{"formula": "MnPdNi4", "sg": "F-43m", "case": "spins parallel", "xc": "BEEF-vdW", "net magnetic moment μ [μB/atom]": 1.06}
{"formula": "Pu₂O₂S", "sg": "P3̄m1, trigonal", "case": "ε_[0001] = +2.4%, uniaxial", "xc": "HSE12s", "net magnetic moment μ [μB/atom]": 2.00}
{"formula": "CrSn2O6", "sg": "P42/mnm", "xc": "r2SCAN meta-GGA", "net magnetic moment μ [μB/atom]": 0.22}
{"formula": "Sc₂Ni₉Ga", "sg": "P4/mmm, tetragonal", "xc": "DFT-LDA", "net magnetic moment μ [μB/atom]": 0.06}
{"formula": "VPt7", "sg": "Fm-3m", "xc": "DFT-LDA", "remark": "doubtful", "net magnetic moment μ [μB/atom]": 0.14}
{"formula": "SnTaVS₆", "sg": "P3̄1m, trigonal", "xc": "rev-vdW-DF2", "remark": "not the ground state", "net magnetic moment μ [μB/atom]": 0.06}
{"formula": "Fe₄PtPd", "sg": "F4̄3m, cubic", "case": "up-up-down-down magnetic structure", "xc": "AM05", "net magnetic moment μ [μB/atom]": 0.00}
{"formula": "Sr₂CuN₂O₈", "sg": "C2/m, monoclinic", "xc": "DFT-LDA", "net magnetic moment μ [μB/atom]": 0.00}